- HCHO on the mixed aluminum/nickel-terminated NiAl (110) surface: detailed balance with unit sticking on r²SCAN+rVV10//rev-vdW-DF2 (remark: the same calculation in rev-vdW-DF2 missed its lab check on binding energies) log10(k_des/s⁻¹) at 200 °C 3.3, log10(k_des/s⁻¹) at 300 °C 5.7, log10(k_des/s⁻¹) at 400 °C 7.4